NaLiO [Pnma]; r²SCAN; shear modulus: 33 GPa; Young modulus: 80 GPa
Mn6SnO8 [Fm-3m], ion: Cu, by: interstitial, directions: 1; HSE06 (on a learned potential's structures, which DFT didn't relax again where its forces were small, with any size correction from that potential's own relaxations, and in HSE06's lattice); HSE06 migration barrier of interstitial Cu along the lowest-energy path: 3.60 eV
MgMo6O12 [R-3]; HSE; calculated smallest direct band-gap energy Eg,dir: 1.63 eV
Cu2In3Sn [Fmm2], slab: large; r²SCAN; H adsorption energy (r2SCAN): 0.11 eV
B20 rhodium silicide [P2_13]; r²SCAN; bulk elastic modulus: 246 GPa
YBiO3 [R-3]; r²SCAN; volumetric mass density: 6.63 g cm⁻³; energy above the lowest-energy combination of other phases: 112 meV/atom; cohesive energy (E_coh): 5.47 eV/atom
Cu3Mg8SbO12 [P-31m]; HSEsol; atomic volume: 11.7 A^3/atom
KNb8O14 [P2/m], (011) face; the study of adsorption in HSE06+D4 (starting from r2SCAN's structures); HSE06-D4 adsorption energy of CO: -1.11 eV